| formula | system | theory | remark | segregation energy relative to a substitutional site in bulk RuAl (negative = favorable segregation) [eV] |
|---|---|---|---|---|
| Σ3 (112)[1-10] symmetric tilt CSL boundary in CsCl-type RuAl with Ru substituted by Al | substituting on the most compressed Ru site, one antisite atom per 0.87 nm² | r²SCAN | not checked against measurements; the host has moments that may be an artifact | 0.30 |
| Al substituting for Ru at the coincidence interface of RuAl(110) with Ta-terminated WC-type TaN(0001) | substituting for Ru 3.4 Å from the interface plane, one antisite atom per 1.51 nm², matched at 6:10 surface cells, rotated by 24.7°, TaN strained by 1.6% and -0.5% | r²SCAN | not checked against measurements; an idealized interface, with no sites tried inside the TaN | 0.26 |